r2SCAN+U gives trigonal Pu2MgBa3O9 (space group P-3m1, No. 164) a volume of 15.4 Å³ per atom.